Calculated properties

Br7Cs2Ge2Rb (C2/m, no. 12) | r2SCAN+rVV10 | calculated least direct gap 1.40 eV
C3H9Cl3MnN2O2 (Pca21) | DFT-HSE06 | calculated least direct gap 5.26 eV
Rb2B10O14(OH)4·H2O (P-1, no. 2) | DFT-HSE06 | calculated least direct gap 7.79 eV | calculated band gap with spin-orbit coupling 7.73 eV
NpO4Zn (Cmmm, no. 65) | DFT-HSE06 | calculated least direct gap 3.26 eV